crystal, method, remark, highest zone-center phonon [cm⁻¹]
cubic SnCaO3, DFT-r2SCAN, without LO-TO splitting, 757